nickel hafnium arsenide NiHfAs$_{2}$ in Pnma, orthorhombic
functional: r²SCAN+rVV10
volume: 16.4 Å³/atom

tantalum ruthenium germanide TaRu$_{3}$Ge$_{2}$ in P4/mmm, tetragonal, (101)-oriented surface, slab thickness = 11.4 Å
functional: OFR2
remark: doubtful: it includes the strain energy of another functional's geometry
surface energy: 1.99 J/m2

indium gallium aluminum nitride In$_{4}$GaAl$_{3}$N$_{8}$ in Cm, monoclinic, neutral vacancy on the N sublattice (V$_{\mathrm{N}}$) (site 6 of 8), periodic cell with 32 atoms
functional: r²SCAN
mean outward shift of the defect site's first shell of neighbours: 0.075 Å
largest shift of a host atom: 0.634 Å

Pt2CuIn4 in R-3m
functional: MS0
remark: doubtful: it includes the strain energy of another functional's geometry
energy of formation: -0.37 eV/atom

lanthanum lead selenide La$_{5}$Pb$_{3}$Se in P6$_{3}$/mcm, hexagonal
functional: r²SCAN+SOC
density of states within about 0.4 eV of the Fermi level: 0.682 states/eV per atom

ScHfCuGa in F-43m, (110) surface, 9.2 Å film
functional: r²SCAN
spin polarisation near the Fermi level: 14.72 %

Ni-Au compound Ni$_{3}$Au$_{5}$ in Cmmm, orthorhombic, Pd at the Au position (Pd$_{\mathrm{Au}}$) (site 1 of 3), 1/20 substitution
functional: r²SCAN
density of states within about 0.4 eV of the Fermi level: 0.918 states/eV per atom
spin polarisation near the Fermi level: -64.11 %
net spin moment of the cell: 7.028 μB
largest spin moment on one atom: 0.766 μB

Cs-Rb-Hg-Bi compound Cs$_{2}$Rb$_{2}$HgBi$_{2}$ in R$\bar{3}$m, rhombohedral, Sn at the Bi position (Sn$_{\mathrm{Bi}}$), 1/8 substitution
functional: mTASK
net spin moment of the cell: 1 μB
largest spin moment on one atom: 0.292 μB

yttrium niobium silicide YNbSi in I4/mmm, tetragonal, (100)-oriented surface, slab thickness = 3.9 Å
functional: HISS
computed band gap: 0.00 eV

Ti-Ta-Mo compound TiTa$_{2}$Mo$_{6}$ in P$\bar{3}$1m, trigonal
functional: PBEsol
density of states within about 0.4 eV of the Fermi level: 0.701 states/eV per atom

Cs3Bi2 in C2/c, Sn substituting for Bi, 25% Sn
functional: PBEsol+D3(BJ)
density of states within about 0.4 eV of the Fermi level: 0.826 states/eV per atom

cesium calcium iodide Cs$_{2}$CaI$_{4}$ in I4/mmm, tetragonal
functional: PBEsol
elastic constant C13: 6.11 GPa
elastic constant C33: 25.01 GPa
elastic constant C44: 2.53 GPa
Poisson's ratio (Hill average): 0.321
longitudinal speed of sound in a polycrystal: 2.223 km/s
transverse speed of sound in a polycrystal: 1.141 km/s

Nb8AsP7 in Cmm2, neutral As-on-P antisite (site 4 of 4), 32-atom cell
functional: r²SCAN
mean outward shift of the defect site's first shell of neighbours: 0.043 Å
largest shift of a host atom: 0.044 Å

cesium iron iodide CsFeI$_{3}$ in C2/m, monoclinic
functional: PBEsol
mean distance from I to its nearest neighbour: 2.593 Å

H5MnRb3 in I4/mcm, Cr on the Mn site, on 1 of 4 sublattice sites
functional: PBEsol
remark: not the ground state
net spin moment of the cell: 19 μB
largest spin moment on one atom: 3.447 μB

wakefieldite (YVO$_{4}$), Ce at the Y position (Ce$_{\mathrm{Y}}$), 1/6 substitution
functional: r²SCAN
net spin moment of the cell: 0.928 μB
largest spin moment on one atom: 0.781 μB

Ba-Sr compound Ba$_{5}$Sr$_{4}$ in I4/mmm, tetragonal
functional: optB88-vdW
density of states within about 0.4 eV of the Fermi level: 1.430 states/eV per atom

LaAsS in Pnma, orthorhombic, (010)-oriented surface, slab thickness = 3.9 Å
functional: PBEsol
remark: doubtful
work function: 4.78 eV

Zn2InAl2 in I4/mmm, (100) surface, 7.9 Å film
functional: HSE06
remark: doubtful: it includes the strain energy of another functional's geometry
surface energy: 0.87 J/m2

manganese indium nitride Mn$_{7}$InN$_{2}$ in P4/mmm, tetragonal
functional: PBEsol
remark: doubtful
density of states within about 0.4 eV of the Fermi level: 0.913 states/eV per atom
spin polarisation near the Fermi level: -21.42 %
largest spin moment on one atom: 2.382 μB

D019 WIr3 in P63/mmc, Mn substituting for W, 8.33% Mn
functional: PBEsol
density of states within about 0.4 eV of the Fermi level: 0.550 states/eV per atom
spin polarisation near the Fermi level: 8.01 %
net spin moment of the cell: 3.966 μB
largest spin moment on one atom: 3.405 μB

rubidium manganese bromide Rb$_{4}$MnBr$_{6}$ in R$\bar{3}$c, rhombohedral, neutral O in an interstitial position (O$_{\mathrm{i}}$), periodic cell with 44 atoms
functional: r²SCAN0
computed widest gap near the Fermi level: 4.939 eV
computed gap between filled and empty levels: 4.939 eV
net spin moment of the cell: 20 μB
largest spin moment on one atom: 4.719 μB

titanium ruthenium silicide TiRu$_{5}$Si$_{4}$ in P4/mmm, tetragonal, (110)-oriented surface, slab thickness = 4.2 Å
functional: r²SCAN
mean distance to the nearest neighbour: 2.459 Å
distance between the film's outermost nuclei: 2.238 Å
shortest distance between two atoms: 2.442 Å

V$_{4}$GaSiN$_{2}$ in P$\bar{6}$m2, hexagonal, Mn at the vanadium position (Mn$_{\mathrm{V}}$) (site 1 of 2), 1/16 substitution
functional: optB88-vdW
remark: doubtful: it includes the strain energy of another functional's geometry
substitution energy: 0.99 eV